Computed values

α-cristobalite SiO2(101) with 4.9 single silanols per nm², etch step (*O)ZrF3 + HCl(g) → *OH + ZrClF3(g) (HCl breaking the last Zr-O back bond; once the site has reacted with 2 HF; Zr in place of the reacting Si atom; the site also has a dative bond to *OH), 1.63 nm² cell; RPBE//r²SCAN+rVV10 (remark: not checked against measurements); reactant adsorption energy (negative if bound) 0.25 eV; E_rxn (non-interacting products minus non-interacting reactants) 0.09 eV; ΔE on going from isolated reactants to isolated products at the preferred site among those tested 0.03 eV; reaction energy from separated reactants to adsorbed products 0.23 eV; desorption energy E_des of the volatile product -0.14 eV
Si(100)-(2×1):Cl with one Cl per dimer atom, etch step Cl2(g) → Cl (on the site's neighbour Si) + Cl (on the site's own Si), with the surface's Si-Si parted (the first reaction of Cl2 near the Si-Si back bond of (*O)(*Si)(*SiCl)SiCl; O inserted in one of its back bonds), 1.18 nm² cell; r²SCAN+rVV10 (remark: not checked against measurements); reactant adsorption energy (negative if bound) -0.21 eV; E(product) − E(separated reactants) -2.37 eV
Ge(100)-(2×1) with one SH and one H per dimer, all SH on the same side of the dimer row, reaction S-H* + ZnEt2 → S-ZnEt* + C2H6 (first ligand exchange), 1.28 nm² cell; ωB97M-V//r²SCAN+rVV10 with a CCSD(T) cluster correction (remark: not checked against measurements); adsorption energy before reaction (negative if bound) -0.69 eV; reaction energy with both reactants and products at infinite separation -1.74 eV; reaction energy from separated reactants to adsorbed products, before desorption -2.01 eV; desorption energy E_des (gaseous product) 0.27 eV